Simulation summary

r2SCAN run on V₄AlC₄(001) slab (I4/m) finished: surface energy = 1.6 J/m2
r2SCAN run on Sr3VSb3 (Cmce) (remark: the magnetic order is undecided) finished: largest atomic moment = 2.24 μB, magnetisation = 0.00 T, size of the spin polarisation at Fermi level = 0.00 %, lead of parallel spins over the best other order = -1 meV per magnetic atom
r²SCAN+rVV10 run on NbAsS5 (P-1) finished: formation energy = -0.6 eV/atom
r2SCAN run on MgB₂O₄ (C2/c) finished: density = 3.33 g/cm³, energy above competing phases = 34 meV/atom, cohesive energy = 6.36 eV/atom
r2SCAN run on Pd6Sn2Ge (Pnma) finished: shear modulus = 21 GPa, Young's modulus = 60 GPa
r²SCAN+rVV10 run on Co₃Sn₃As₄ (P2₁/c) finished: formation energy = -0.1 eV/atom
r²SCAN+U+rVV10 run on KVSi₂O₆ (Pnma) finished: magnetic moment = 0.0 μB/atom
HSE06 run on RbTlI2Br2 (C2/c) finished: computed band gap = 2.3 eV
r²SCAN+rVV10 run on SiTeSe (R-3m) finished: magnetic moment = 0.0 μB/atom
HSE06 fit to orders run on MgV₄O₅ (I4/m), transition: Néel finished: mean-field Néel temperature by the fit to orders in HSE06 = 684 K, Curie-Weiss temperature by the fit to orders in HSE06 = -1959 K
diffusion Monte Carlo on cohesion (with LDA's fixed nodes, against r²SCAN) run on chalcopyrite MgSiAs₂ finished: correction by diffusion Monte Carlo to the cohesive energy = -0.03 eV per atom
r²SCAN+rVV10 run on NaLiS (Pnma) finished: formation energy = -1.4 eV/atom